First-principles data

* KSbSe$_{2}$ (space group No. 2): r2SCAN+rVV10 closest Sb–Se contact distance 2.56 Å, closest K–Se contact distance 3.22 Å
* calcium molybdenum oxide (Ca$_{2}$Mo$_{3}$O$_{8}$) (space group No. 2): r2SCAN+U electron effective mass at 5° from the b axis 8.5 m_e, electron effective mass m$_{e}$* at 23° to [10$\bar{1}$] 40 m_e